Relaxed structures from a DFT study of interstitial O near the interface of amorphous HfO2 on amorphous Al2O3

They can include metastable forms and reference structures, such as a clean host or a free molecule. Learned potentials proposed many of the starting structures, and made any amorphous part.

A periodic cell (Al104Hf80O317, charge -1, net moment 1 μB), relaxed in HSE06:
501
Lattice="11 11 0 -11 11 0 0 0 23.3476" pbc="T T T"
Al 3.299 7.15 0.017
Al -3.217 16.717 0.004
Al 3.308 18.141 0.016
O 0.766 4.498 0.165
Hf 0.046 6.53 0.249
O 0.751 15.527 0.166
Hf 1.168 9.484 0.331
Hf 0.037 17.561 0.339
Hf 1.232 20.458 0.309
Hf -6.286 13.28 0.431
Hf 4.675 13.288 0.428
O -1.313 3.046 0.527
O 3.758 5.446 0.518
O -8.552 11.142 0.549
O 2.396 11.163 0.523
O -1.32 14.077 0.503
O 3.752 16.433 0.514
O -3.782 7.298 0.551
O 7.122 7.252 0.599
Hf -2.821 12.844 0.801
Hf 8.145 12.853 0.813
Hf 4.483 9.981 0.947
Hf -6.459 9.957 1
O -0.915 8.234 1.144
Hf 8.035 8.939 1.064
Hf -2.895 8.964 1.065
O 1.743 7.6 1.153
O 1.768 18.542 1.153
O -0.945 19.273 1.229
O -6.547 7.814 1.285
O 4.405 7.817 1.318
O 8.467 10.98 1.42
O -2.375 10.999 1.465
O -3.566 4.993 1.578
O -3.54 15.987 1.607
O 1.056 1.941 1.71
O 0.983 12.94 1.673
O -4.645 9.835 1.779
O 6.269 9.792 1.761
Hf -5.759 5.813 1.922
Hf 5.346 5.811 1.86
O 5.019 14.742 1.95
O -5.937 14.751 1.944
O -0.826 5.614 2.002
O 4.396 12.132 1.993
O -6.565 12.153 2.007
O -0.862 16.593 2.014
Hf 0.075 3.745 2.167
Hf 0.04 14.758 2.155
O 0.864 9.861 2.337
O 1.164 20.71 2.362
O 3.411 9.921 2.63
O -3.927 12.758 2.603
O 7.036 12.782 2.649
O -7.426 9.94 2.745
Hf 2.323 11.701 2.733
Hf -8.558 11.726 2.783
O 1.601 15.453 3.05
O 1.607 4.414 3.091
Hf 2.876 7.989 3.063
Hf 2.711 19.09 3.125
Hf -0.357 8.348 3.154
O -2.555 9.035 3.16
O 8.334 9.063 3.167
Hf -2.581 5.261 3.293
O 3.866 6.268 3.301
O 10.397 10.821 3.309
O 3.75 17.328 3.292
Hf -0.499 19.699 3.256
Hf -3.619 10.89 3.371
Hf 7.29 10.877 3.354
Hf -2.571 16.299 3.359
O -1.494 3.469 3.519
O -4.434 6.457 3.501
O -1.472 14.479 3.535
O -4.441 17.445 3.493
O 1.149 7.196 3.688
Hf 5.254 13.619 3.662
Hf -5.668 13.654 3.661
O 0.973 18.388 3.802
O 3.435 12.841 4.098
O -1.601 6.957 4.164
O -7.451 12.848 4.15
O -1.637 18.054 4.157
O -3.933 4.003 4.347
O -3.917 14.947 4.339
O 1.236 11.808 4.424
O -2.032 11.549 4.473
O -9.594 11.843 4.502
O 4.526 15.284 4.547
Hf 2.614 5.151 4.623
O 6.213 9.736 4.64
O -6.482 15.246 4.601
Hf 2.62 16.078 4.587
Hf -3.542 7.928 4.724
Hf 7.407 7.937 4.745
O -4.66 9.723 4.702
O 8.703 11.517 4.69
O -7.821 8.475 5.023
O 3.187 8.506 4.953
O -0.247 9.136 4.993
Hf -2.608 13.498 5.046
O -4.525 12.526 5.135
Hf 8.331 13.519 5.059
O 6.344 12.646 5.207
O -0.314 20.134 5.251
Hf 10.732 11.161 5.381
Hf -0.254 11.084 5.492
O 1.84 14.466 5.526
O 1.919 3.515 5.591
Hf -5.217 5.534 5.635
Hf -5.288 16.537 5.656
O -3.254 17.021 5.698
O -3.229 6.065 5.769
O -5.278 7.54 5.835
O 5.711 7.558 5.861
Hf -6.361 9.264 6.009
Hf 4.61 9.279 6.012
O 1.447 17.035 6.036
Hf -0.314 18.164 5.989
O -0.729 2.089 6.128
O 1.345 6.067 6.055
Hf -0.465 7.184 6.099
O -6.82 11.239 6.096
O 4.12 11.248 6.075
Hf -8.369 12.615 6.096
Hf 2.579 12.59 6.057
O -0.89 16.078 6.071
O -0.915 5.119 6.165
O -2.458 8.627 6.218
O -0.717 13.053 6.181
O 8.367 8.668 6.26
O 3.81 5.836 6.493
O 3.904 16.603 6.689
O -9.607 11.032 6.818
O 1.388 10.998 6.82
O -2.853 3.208 6.9
O 4.219 13.786 6.859
O -2.87 14.181 6.897
Hf 0.663 4.143 7.036
O -6.613 13.807 7.007
Hf 0.646 15.099 7.011
Hf -5.35 12.218 7.196
Hf 5.58 12.267 7.212
O 0.915 8.203 7.336
O 0.984 19.173 7.341
O -1.101 10.615 7.426
O 9.852 10.699 7.417
Hf -2.528 16.143 7.432
O -4.673 4.991 7.522
Hf -2.55 5.125 7.515
O -3.272 11.813 7.512
O -4.692 16.005 7.525
Hf -3.065 9.826 7.614
Hf 7.89 9.924 7.609
O 7.653 11.916 7.603
Hf 2.569 6.963 7.665
O -5.104 10.083 7.681
O 5.837 10.153 7.66
Hf 2.573 17.938 7.72
O 1.62 2.428 7.838
O 1.594 13.405 7.826
O -1.36 17.94 7.779
O -1.424 6.969 7.87
O -7.238 8.636 7.85
O 3.688 8.708 7.86
Hf -1.577 1.815 8.063
Hf -1.582 12.806 8.079
Hf 4.646 15.168 8.316
Hf 0.611 20.951 8.294
O -0.906 3.817 8.425
O 1.506 5.359 8.424
Hf 0.65 9.94 8.378
O -0.923 14.814 8.404
O 1.579 16.241 8.379
Hf -6.085 15.024 8.632
O -7.109 11.745 8.677
O 3.871 11.834 8.68
O 5.85 13.563 8.828
O -4.989 13.328 8.939
O 4.146 5.886 9.316
O 4.078 16.966 9.328
O 0.033 0.824 9.365
O -2.582 9.249 9.409
O 8.341 9.225 9.364
Hf -6.694 9.87 9.42
Hf 4.292 9.973 9.433
O -0.013 11.82 9.377
O -2.611 16.5 9.486
O -2.583 5.489 9.564
Hf -8.765 12.622 9.601
Hf 2.197 12.68 9.628
O 3.201 3.496 9.671
O -8.876 10.284 9.707
O 2.124 10.37 9.746
O 3.225 14.52 9.693
Hf -1.6 18.353 9.808
Hf -1.548 7.332 9.892
O 0.027 8.673 9.933
O 2.015 18.253 9.854
O -0.078 19.736 9.884
O -2.103 2.19 9.987
O 2.289 7.311 9.957
O -5.151 8.425 10.05
O 5.759 8.505 10.024
O -2.129 13.197 9.989
Hf 2.228 5.216 10.293
Hf 2.177 16.246 10.314
O 5.879 11.039 10.384
Hf -1.388 4.045 10.537
O -5.148 10.908 10.451
Hf -1.429 15.081 10.505
O 0.803 3.811 10.582
O 0.791 14.789 10.556
Hf 5.492 13.053 10.77
O -5.374 14.962 10.788
Hf -6.326 7.057 10.924
Hf 4.507 7.172 10.861
Hf -5.388 12.87 10.881
O 5.558 15.07 10.948
O -0.456 6.054 11.031
O -0.513 17.062 10.995
Hf -3.723 9.602 11.1
Hf 7.228 9.648 11.059
O -7.377 8.817 11.153
O 3.629 9 11.249
O -7.271 12.485 11.25
O 3.667 12.49 11.248
Hf -0.768 0.825 11.281
Hf -0.813 11.868 11.297
Hf 1.491 19.832 11.255
Hf 1.53 8.904 11.371
O -2.571 7.887 11.537
O -2.644 18.882 11.468
O 1.312 1.448 11.577
O 1.253 12.46 11.607
O -2.756 11.295 11.774
O 8.298 11.253 11.753
O 3.221 5.947 12.019
O 6.121 6.5 12.007
O -2.772 15.452 12.027
Al -4.503 15.761 12.047
O 3.212 17 11.996
O -0.81 2.678 12.113
O -2.698 4.433 12.089
Al -4.425 4.731 12.135
O -4.764 6.49 12.098
O -0.023 10.127 12.108
O -0.854 13.73 12.107
O 0.025 21.104 12.099
Al 0.888 3.166 12.234
Al 0.851 14.189 12.232
O 6.467 13.061 12.616
Al -8.245 12.203 12.734
Al 2.721 12.218 12.737
O -4.526 13.077 12.708
Al -0.273 17.283 12.749
Al -0.23 6.264 12.783
O 1.13 7.449 12.84
O 1.106 18.446 12.813
Al -3.528 18.338 12.942
Al -3.443 7.336 13.024
O -4.127 9.091 13.032
O 6.819 9.098 12.985
O 0.648 4.759 13.121
O 0.638 15.793 13.092
O -8.852 10.486 13.249
O 2.118 10.462 13.225
Al -2.879 12.342 13.333
Al 8.128 12.325 13.283
O 2.245 2.894 13.375
O 2.222 13.923 13.361
O -1.892 6.334 13.602
Al 2.749 6.605 13.634
O -1.942 17.338 13.552
Al 2.722 17.642 13.615
O -6.728 11.641 13.653
O 4.228 11.663 13.652
O 9.835 11.712 13.679
O -1.174 11.75 13.678
O -4.431 15.593 13.841
O -4.37 4.576 13.912
Al -10.645 10.656 13.869
Al 0.331 10.677 13.87
Al -2.582 4.526 14.007
O -7.449 8.205 14.002
O 3.54 8.202 13.998
Al -2.642 15.553 13.952
Al 5.635 12.563 14.122
Al -5.363 12.548 14.203
O -2.36 2.782 14.287
Al -7.415 10.03 14.279
Al 3.58 10.03 14.259
O -2.368 13.822 14.29
O 4.372 5.872 14.486
O -3.967 11.478 14.54
O 7.013 11.479 14.484
O 4.39 16.863 14.471
Al 6.831 9.717 14.648
Al 1.513 4.077 14.686
O 6.749 7.307 14.723
Al -4.16 9.713 14.691
Al 1.52 15.1 14.672
O -4.226 7.302 14.768
O 0.861 1.191 14.907
Al -0.78 2.088 14.907
O 0.862 12.202 14.888
Al -0.781 13.125 14.909
Al -6.096 7.525 15.018
Al 4.896 7.54 15.013
O 1.951 5.829 15.076
Al -5.615 15.616 15.126
Al 5.39 15.603 15.133
O 1.958 16.848 15.065
O -0.184 9.639 15.211
O -0.171 20.627 15.218
O -5.817 9.499 15.306
O 5.177 9.508 15.288
O -0.166 14.815 15.338
O -0.179 3.797 15.35
O -5.772 13.807 15.393
O 5.231 13.785 15.373
O -2.768 9.177 15.642
O 8.223 9.177 15.602
O -2.556 5.184 15.825
O -7.913 10.822 15.793
O 3.075 10.817 15.779
O -2.582 16.202 15.786
Al -2.785 7.3 15.915
Al -2.797 18.298 15.866
O 2.397 3.192 15.998
Al -8.811 12.343 16.047
Al 2.195 12.35 16.028
O 2.401 14.201 15.98
O -1.018 7.074 16.232
O -1.026 18.076 16.202
Al 9.328 10.403 16.345
O -1.357 12.217 16.317
O 9.645 12.197 16.325
Al -1.669 10.419 16.354
Al -0.761 16.186 16.426
Al -0.751 5.167 16.453
Al 0.055 8.454 16.501
Al 0.052 19.447 16.508
O -6.683 7.338 16.68
O 4.309 7.343 16.675
Al 2.273 6.248 16.81
Al 2.273 17.257 16.805
O -5.153 15.89 16.875
O 5.853 15.876 16.878
Al -6.648 10.314 17.013
Al 4.342 10.306 16.997
Al 5.51 13.386 17.144
O 1.619 7.913 17.15
Al -5.486 13.405 17.161
O 1.62 18.918 17.157
Al -3.369 4.645 17.338
O -5.684 11.731 17.34
Al -3.369 15.678 17.325
O 0.724 16.502 17.342
O 0.732 5.487 17.359
O 5.311 11.715 17.378
O 7.251 13.838 17.358
O -3.747 13.861 17.36
O -3.639 7.164 17.498
O -3.64 18.164 17.47
O -0.637 9.704 17.629
O -2.975 10.983 17.613
O 8.011 10.966 17.596
Al 8.513 12.64 17.562
Al -2.487 12.662 17.56
O -0.648 20.692 17.639
O 2.481 12.55 17.736
Al 2.542 3.383 17.787
Al -5.382 7.624 17.812
Al 5.617 7.617 17.802
O -8.509 12.546 17.754
Al 2.538 14.388 17.772
O 3.194 5.171 17.895
O -1.411 15.397 17.934
O 3.189 16.173 17.887
O -1.389 4.362 17.961
O -5.465 9.341 18.03
O 5.513 9.33 18.016
O -8.04 10.065 18.206
O 2.95 10.068 18.193
Al 4.902 4.982 18.45
O -6.587 14.168 18.412
O 4.405 14.164 18.391
Al 4.897 15.978 18.44
Al 2.112 8.654 18.683
Al -4.119 10.258 18.699
Al 6.843 10.273 18.675
Al 2.108 19.655 18.694
O 1.168 14.541 18.942
O 1.184 3.533 18.964
Al 0.165 5.025 19.037
Al 0.163 16.046 19.022
O -1.87 2.034 19.133
O -3.37 5.116 19.069
O -1.864 13.07 19.124
O -3.382 16.14 19.063
O -5.681 6.577 19.163
O 5.317 6.582 19.165
Al -0.3 10.379 19.233
Al 2.688 11.508 19.236
Al -0.304 21.371 19.247
Al -2.983 6.969 19.269
Al -8.309 11.503 19.254
Al -2.992 17.991 19.263
O -1.267 6.865 19.519
O -3.328 8.872 19.502
O 7.636 8.883 19.483
O -1.278 17.909 19.532
Al -2.17 3.825 19.591
O -10.136 11.628 19.564
O 0.865 11.633 19.552
Al -2.18 14.857 19.579
O 0.673 8.982 19.674
O 0.679 19.983 19.698
O 3.052 7.917 19.942
O 3.064 18.916 19.939
O 1.122 6.245 19.962
O 1.119 17.262 19.95
O -4.291 11.434 20.092
O 6.707 11.425 20.097
Al 1.015 2.3 20.22
Al 1.009 13.308 20.195
O 5.35 15.436 20.249
O -8.233 12.986 20.288
O 2.759 12.993 20.269
O -5.646 15.443 20.267
O -1.543 10.808 20.375
O 9.465 10.78 20.414
Al -7.015 14.212 20.39
Al 3.979 14.216 20.374
Al 0.012 7.545 20.458
O -7.211 10.639 20.538
O 3.781 10.643 20.523
Al -2.734 12.297 20.517
Al 8.271 12.271 20.535
O -0.734 15.245 20.541
Al 0.008 18.549 20.492
O -0.717 4.187 20.56
Al 2.694 6.305 20.782
O 7.832 14.031 20.849
O -3.166 14.054 20.842
Al 2.693 17.309 20.775
Al -5.27 6.091 20.965
Al 5.731 6.1 20.976
O -3.736 6.991 20.974
O -3.746 18.008 20.977
O 2.988 4.528 21.122
Al -7.008 8.879 21.135
Al 3.976 8.889 21.134
O 2.982 15.53 21.107
Al -3.737 8.724 21.208
Al 7.247 8.744 21.191
Al 5.277 11.312 21.246
Al -5.709 11.3 21.259
O -5.92 13.247 21.42
O 5.067 13.251 21.408
O -5.326 9.373 21.523
O 5.656 9.381 21.536
Al -4.608 14.5 21.638
Al 6.385 14.492 21.63
O -6.672 6.96 21.702
O 4.319 6.966 21.707
O 0.509 2.392 21.937
O 0.486 13.435 21.902
Al -1.455 10.663 22.117
O 0.073 8.069 22.167
Al 9.55 10.644 22.165
O 0.075 19.082 22.21
O -2.516 12.041 22.294
O 8.496 12.037 22.312
Al -0.609 3.845 22.372
O -4.584 5.101 22.37
O 1.935 6.334 22.424
O -2.593 9.342 22.412
O 8.387 9.319 22.426
Al -0.617 14.902 22.353
O -4.583 16.108 22.393
O 1.939 17.34 22.41
O -1.552 5.508 22.728
O -1.553 16.55 22.736
O -7.888 8.952 22.762
O 3.104 8.964 22.766
Al 2.515 4.557 22.899
O -10.917 10.934 22.944
O 0.08 10.961 22.871
Al 2.49 15.571 22.882
O -5.825 11.379 23.036
O 5.142 11.401 23.018
O -8.151 13.797 23.229
O 2.813 13.805 23.219
Al 1.383 1.545 23.321
Al -3.229 5.729 23.326
Al 1.337 12.561 23.279
O -4.367 13.736 23.291
O 6.605 13.731 23.295

A periodic cell (Al104Hf80O317, charge -2), relaxed in HSE06:
501
Lattice="11 11 0 -11 11 0 0 0 23.3476" pbc="T T T"
Al -3.009 5.383 0.031
Al 3.331 18.153 0
Al 3.289 7.255 0.075
Al 0.682 1.487 0.187
O 0.709 4.531 0.164
O 0.752 15.536 0.151
Hf 0.029 17.563 0.233
Hf 0.042 6.63 0.297
Hf 1.191 9.571 0.34
Hf 4.669 13.24 0.436
Hf 1.197 20.552 0.353
O 2.423 11.226 0.549
O -8.862 11.314 0.469
Hf -6.2 13.263 0.463
O -1.301 14.053 0.513
O 3.778 16.448 0.508
O 3.693 5.575 0.63
O 7.017 7.222 0.622
O -3.755 7.057 0.693
Hf -2.777 12.791 0.788
Hf 8.254 12.94 0.773
Hf -6.41 9.923 0.933
Hf -2.946 8.801 1.047
Hf 4.494 10.018 1.044
O -0.749 2.105 1.146
Hf 8.008 8.913 1.09
O 1.76 7.736 1.235
O -0.945 8.252 1.196
O 1.714 18.637 1.162
O -1.053 19.133 1.163
O -6.527 7.78 1.291
O 4.403 7.877 1.397
O 8.423 10.941 1.385
O -2.407 10.937 1.477
O -3.532 15.986 1.594
O 1.563 2.299 1.705
O -3.582 4.857 1.703
O 0.999 12.974 1.696
Hf -5.564 5.78 1.803
O -4.651 9.727 1.798
O -0.915 5.558 1.941
Hf 5.349 5.855 1.868
O 6.262 9.759 1.885
O -6.548 12.059 2.01
O 4.445 12.088 2.032
O 5.017 14.718 1.964
O -5.928 14.758 1.965
O -0.817 16.627 2.024
Hf 0.102 3.768 2.193
Hf 0.085 14.786 2.16
O 0.791 10.025 2.343
O 0.703 20.914 2.301
O -7.732 9.876 2.395
O -3.921 12.747 2.604
O 3.35 9.94 2.707
Hf -8.58 11.797 2.695
O 7.148 12.814 2.652
Hf 2.339 11.754 2.771
Hf 2.923 18.948 3.017
O 1.577 4.589 3.141
Hf 2.878 7.997 3.122
O 1.633 15.425 3.084
Hf -0.341 19.348 3.117
Hf -0.371 8.535 3.175
O -2.546 9.029 3.162
O 8.454 9.042 3.162
Hf -3.562 10.87 3.322
Hf 7.397 10.906 3.316
Hf -2.542 16.274 3.309
O 3.923 17.244 3.295
Hf -2.562 5.272 3.379
O 3.92 6.294 3.39
O -4.409 6.469 3.518
O -1.446 14.49 3.541
O -4.38 17.467 3.511
O -1.436 3.536 3.62
O 1.095 7.353 3.746
Hf -5.66 13.632 3.674
Hf 5.322 13.648 3.669
O 1.204 18.223 3.708
O -7.461 12.829 4.131
O 3.509 12.833 4.148
O -1.549 7.002 4.172
O -1.57 17.968 4.181
O -3.886 14.984 4.344
O -3.933 3.962 4.381
O -9.717 11.857 4.392
O 8.977 11.546 4.471
O -2.031 11.583 4.497
O 1.277 11.908 4.472
Hf 2.672 5.098 4.649
O -6.428 15.232 4.613
O 4.519 15.222 4.643
Hf 2.639 16.161 4.615
Hf -3.504 7.937 4.743
Hf 7.49 7.952 4.732
O 6.379 9.748 4.734
O -4.603 9.765 4.715
O -7.678 8.631 4.827
O 3.242 8.48 5.021
O -0.262 9.239 5.045
Hf 8.394 13.49 5.029
O -0.232 20.14 4.975
Hf -2.596 13.528 5.067
O -4.533 12.613 5.201
O 6.454 12.552 5.175
Hf 10.79 11.098 5.437
Hf -0.219 11.176 5.516
O 1.891 3.473 5.55
Hf -5.256 5.559 5.616
O 1.934 14.529 5.598
Hf -5.195 16.556 5.608
O -3.206 6.023 5.71
O -3.204 17.057 5.758
O -5.183 7.594 5.901
O 5.764 7.558 5.856
O 1.434 6.071 6.048
Hf -0.397 7.186 6.04
Hf -6.314 9.287 6.016
Hf 4.68 9.276 6.026
Hf -8.373 12.588 6.047
O -0.868 5.114 6.126
O 4.184 11.247 6.112
O -6.813 11.255 6.106
Hf 2.657 12.644 6.102
O 1.353 17.064 6.056
Hf -0.445 18.19 6.081
O -0.69 2.058 6.171
O -2.421 8.61 6.247
O 8.582 8.605 6.238
O -0.696 13.117 6.201
O -0.908 16.103 6.155
O 3.834 16.931 6.429
O 3.908 5.632 6.679
O -9.579 10.997 6.787
O 1.425 11.045 6.845
O -2.838 3.174 6.896
O -6.735 13.777 6.867
O -2.845 14.197 6.922
Hf 0.665 4.094 7.012
O 4.367 13.794 7.034
Hf 0.668 15.142 7.035
Hf 5.67 12.22 7.192
Hf -5.358 12.275 7.213
O 0.948 8.22 7.312
O 0.947 19.214 7.316
O 9.926 10.626 7.399
O -1.103 10.674 7.431
O -4.695 4.99 7.491
Hf -2.527 5.116 7.451
O 7.749 11.816 7.513
O -4.66 16.012 7.505
Hf -2.537 16.126 7.511
Hf 7.961 9.833 7.602
Hf -3.073 9.872 7.57
O -3.285 11.87 7.583
Hf 2.553 6.953 7.705
O -5.108 10.15 7.679
O 5.914 10.09 7.699
Hf 2.583 17.97 7.66
O 1.622 2.394 7.83
O -1.355 6.918 7.833
O -7.287 8.723 7.829
O 1.637 13.434 7.85
O 3.754 8.646 7.854
O -1.38 17.949 7.868
Hf -1.55 1.795 8.065
Hf -1.567 12.828 8.107
Hf -6.327 15.178 8.299
O -0.899 3.806 8.416
O 1.614 5.227 8.369
Hf 0.647 9.95 8.361
O -0.897 14.827 8.445
O 1.534 16.354 8.415
Hf 0.672 20.954 8.351
Hf 4.943 15.018 8.643
O 3.905 11.741 8.712
O -7.072 11.86 8.719
O -5.093 13.583 8.817
O 6.035 13.323 8.938
O 4.092 5.971 9.326
O -2.656 9.212 9.338
O 4.17 16.885 9.304
O 0.004 0.814 9.375
O 8.434 9.248 9.397
Hf 4.32 9.859 9.433
Hf -6.692 9.979 9.425
O 0.041 11.825 9.379
O -2.618 5.479 9.501
Hf 2.26 12.637 9.616
Hf -8.793 12.688 9.642
O -2.575 16.499 9.564
O 3.273 3.514 9.687
O 2.144 10.284 9.746
O -8.854 10.385 9.723
O 3.222 14.5 9.675
Hf -1.59 7.336 9.837
O 1.996 7.25 9.836
O -0.072 8.736 9.904
Hf -1.528 18.335 9.88
O 2.315 18.315 9.94
O 0.05 19.678 9.912
O -2.108 2.181 9.984
O -5.234 8.508 10.016
O -2.092 13.199 10.014
O 5.865 8.416 10.05
Hf 2.207 5.242 10.304
Hf 2.244 16.216 10.285
O -5.119 11.045 10.401
Hf -1.419 4.062 10.51
O 5.855 10.893 10.472
O 0.84 3.769 10.558
O 0.825 14.809 10.582
Hf -1.375 15.063 10.55
Hf -5.534 13.066 10.741
O 5.636 14.952 10.781
Hf 4.704 7.038 10.929
Hf -6.488 7.179 10.852
Hf 5.624 12.857 10.884
O -5.435 15.082 10.947
O -0.506 6.038 11.005
Hf -3.766 9.655 11.047
O -0.441 17.054 11.025
Hf 7.296 9.592 11.098
O 3.637 8.79 11.154
O -7.366 9.01 11.238
Hf -0.804 0.868 11.3
Hf 1.509 8.818 11.292
Hf -0.755 11.834 11.304
O -7.346 12.504 11.27
O 3.742 12.5 11.269
Hf 1.535 19.911 11.364
O -2.639 7.887 11.468
O -2.551 18.882 11.531
O 1.254 1.447 11.621
O 1.326 12.449 11.585
O -2.689 11.248 11.743
O 8.25 11.289 11.769
O -2.775 4.431 12.022
Al -4.502 4.757 12.041
O 3.216 5.998 11.987
O -4.872 6.495 11.989
O 3.228 16.948 12.004
O -0.837 2.738 12.102
O 6.261 6.482 12.102
O 0.033 10.099 12.098
O -0.787 13.692 12.125
O -2.686 15.433 12.095
Al -4.415 15.718 12.146
O -0.02 21.118 12.104
Al 0.87 3.186 12.245
Al 0.911 14.174 12.238
O -4.533 13.059 12.581
Al 2.761 12.199 12.746
O 6.471 13.05 12.712
Al -0.267 6.26 12.761
O 1.106 7.429 12.821
Al -8.283 12.203 12.757
Al -0.222 17.268 12.78
O 1.135 18.452 12.821
Al -3.531 7.336 12.934
O -4.19 9.097 12.961
O 6.895 9.08 13.029
Al -3.423 18.33 13.026
O 0.662 4.785 13.104
O 0.669 15.771 13.117
O -8.89 10.454 13.243
O 2.156 10.457 13.229
Al -2.875 12.322 13.27
Al 8.116 12.32 13.336
O 2.22 2.898 13.394
O 2.262 13.901 13.379
O -1.945 6.324 13.533
Al 2.733 6.601 13.632
O -6.766 11.631 13.638
O -1.879 17.333 13.598
Al 2.749 17.593 13.625
O 4.266 11.623 13.664
O -1.157 11.711 13.659
O 9.834 11.751 13.66
O -4.444 4.573 13.829
Al -2.653 4.539 13.948
Al 0.361 10.643 13.866
O -4.364 15.573 13.917
Al 0.325 21.666 13.881
O -7.469 8.191 13.98
O 3.542 8.18 13.999
Al -2.578 15.523 14.019
Al -5.368 12.551 14.079
Al 5.637 12.523 14.211
O -2.378 2.807 14.282
Al -7.419 10.018 14.27
Al 3.581 10.004 14.28
O -2.358 13.773 14.274
O 4.389 5.843 14.451
O 7.032 11.448 14.539
O -3.991 11.469 14.455
O 4.371 16.855 14.461
Al -4.184 9.708 14.629
Al 1.521 4.072 14.714
O -4.261 7.301 14.695
Al 6.834 9.68 14.698
Al 1.518 15.085 14.693
O 6.77 7.301 14.77
O 0.845 1.183 14.92
Al -0.791 2.115 14.915
O 0.876 12.184 14.879
Al -0.772 13.088 14.888
Al -6.116 7.527 14.996
Al 4.891 7.503 15.025
O 1.965 5.819 15.091
Al -5.609 15.59 15.143
Al 5.373 15.594 15.119
O 1.955 16.835 15.077
O -0.171 9.609 15.2
O -0.202 20.623 15.212
O -0.183 3.808 15.333
O -5.833 9.481 15.269
O 5.171 9.473 15.296
O -5.756 13.76 15.327
O -0.182 14.8 15.34
O 5.227 13.782 15.396
O -2.783 9.173 15.57
O 8.217 9.156 15.667
O -2.607 5.202 15.758
O -7.923 10.826 15.789
O 3.071 10.797 15.789
O -2.556 16.187 15.819
Al -2.82 7.296 15.854
Al -2.799 18.282 15.936
O 2.372 3.176 16.035
Al 2.194 12.334 16.038
O 2.395 14.186 15.993
Al -8.835 12.344 16.075
O -1.048 7.068 16.188
O -1.03 18.079 16.249
Al -1.682 10.398 16.324
O -1.334 12.191 16.303
O 9.606 12.196 16.301
Al -0.784 5.178 16.426
Al 9.312 10.403 16.372
Al 0.038 8.432 16.504
Al -0.754 16.175 16.456
Al 0.049 19.455 16.518
O -6.746 7.309 16.647
O 4.272 7.308 16.676
Al 2.266 6.231 16.841
Al 2.303 17.264 16.813
O -5.16 15.925 16.864
O 5.833 15.875 16.859
Al -6.703 10.307 17.03
Al 4.335 10.277 17.016
Al -5.458 13.33 17.084
O 1.604 7.904 17.16
Al 5.504 13.372 17.17
O 1.615 18.922 17.165
Al -3.382 4.658 17.298
O 5.307 11.692 17.326
O -3.731 13.84 17.293
Al -3.411 15.663 17.329
O 0.735 16.502 17.349
O 0.684 5.508 17.362
O -3.694 7.18 17.43
O -5.612 11.646 17.38
O 7.24 13.834 17.368
Al -2.478 12.642 17.529
O -3.659 18.097 17.512
O -0.655 9.696 17.612
O -2.992 10.971 17.554
O 8.008 10.956 17.625
Al 8.506 12.638 17.569
O -0.63 20.722 17.64
O 2.489 12.543 17.742
Al 5.576 7.536 17.826
Al -5.438 7.593 17.786
O -8.532 12.511 17.785
Al 2.539 14.382 17.785
Al 2.598 3.338 17.854
O -1.471 4.356 17.881
O 3.194 16.154 17.897
O 3.141 5.162 17.963
O -5.558 9.299 18.002
O 5.514 9.274 18.011
O -1.405 15.392 17.965
O -8.083 10.081 18.229
O 2.944 10.064 18.206
O -6.551 14.137 18.178
O 4.418 14.15 18.411
Al 4.843 4.86 18.497
Al 4.909 15.959 18.463
Al -4.234 10.318 18.592
Al 2.079 8.661 18.69
Al 6.853 10.206 18.691
Al 2.083 19.663 18.707
O 1.157 14.54 18.936
O 1.14 3.508 18.968
Al 0.182 5.028 19.036
O -3.412 5.158 19.021
Al 0.149 16.04 19.026
O -1.82 2.023 19.118
O -1.878 13.021 19.112
O -3.434 16.048 19.092
O 5.289 6.488 19.186
O -5.722 6.57 19.152
Al -3.052 7.026 19.224
Al -0.32 10.386 19.215
Al 2.665 11.512 19.248
Al -8.314 11.526 19.304
Al -3.032 17.91 19.295
Al -0.318 21.385 19.267
O -3.438 8.925 19.422
Al -2.238 3.831 19.52
O -1.354 7.052 19.511
O 7.625 8.806 19.495
O 0.835 11.654 19.538
O -1.311 17.834 19.531
O -10.141 11.617 19.644
Al -2.178 14.806 19.578
O 0.663 9.016 19.678
O 0.636 19.968 19.683
O 1.015 6.327 19.995
O 3.034 7.945 19.952
O 1.105 17.253 19.962
O 3.033 18.935 19.965
O -4.291 11.409 20.069
O 6.675 11.387 20.069
Al 0.992 13.322 20.199
Al 0.975 2.301 20.266
O -8.259 13.043 20.313
O 2.74 13.007 20.268
O 5.319 15.45 20.29
O 9.392 10.745 20.38
O -1.544 10.751 20.4
Al 3.969 14.219 20.409
O -5.849 15.363 20.385
O -0.807 4.299 20.461
Al -0.084 7.632 20.512
O -7.207 10.653 20.537
O 3.743 10.662 20.54
Al -2.733 12.236 20.517
Al 8.228 12.274 20.485
O -0.737 15.209 20.546
Al -0.031 18.533 20.458
O 7.681 13.986 20.658
Al 2.588 6.4 20.812
Al 2.684 17.315 20.779
O -3.793 7.041 20.917
O -3.146 14.006 20.857
Al 5.635 6.048 21.001
Al -5.256 6.083 21.003
Al -7.24 14.227 21.039
O -3.806 17.936 21
O 2.737 4.672 21.127
Al -3.764 8.764 21.135
Al -7.019 8.899 21.143
O 2.954 15.538 21.122
Al 7.183 8.673 21.187
Al 3.944 8.917 21.152
Al -5.695 11.303 21.248
Al 5.264 11.304 21.245
O -5.846 13.15 21.424
O 5.044 13.228 21.422
O 5.628 9.37 21.481
O -5.343 9.382 21.564
Al -4.612 14.45 21.609
O -6.675 6.973 21.708
O 4.271 6.982 21.745
Al 6.397 14.467 21.676
O 0.49 13.443 21.908
O 0.376 2.47 21.963
Al -1.439 10.583 22.147
Al 9.387 10.593 22.126
Al -0.673 4.048 22.238
O 0.124 8.292 22.207
O 0.015 19.053 22.16
O -2.521 11.969 22.3
O 8.43 12.045 22.269
O -4.521 5.094 22.395
O -2.64 9.283 22.427
O 8.289 9.257 22.428
Al -0.626 14.877 22.356
O -4.625 16.054 22.398
O 1.946 17.371 22.431
O 1.888 6.475 22.5
O -1.417 5.934 22.555
O -1.586 16.521 22.735
O -7.857 8.997 22.794
O 3.132 9.027 22.807
O 0.064 11.041 22.92
O -7.695 14.133 22.881
Al 2.51 15.579 22.9
O -0.116 21.863 22.923
Al 2.473 4.712 22.953
O 5.137 11.346 23.026
O -5.822 11.36 23.037
O -2.147 3.726 23.14
O 2.812 13.823 23.233
Al 1.331 12.596 23.297
O -4.317 13.711 23.306
O 6.537 13.686 23.315
Al -3.262 16.715 23.324
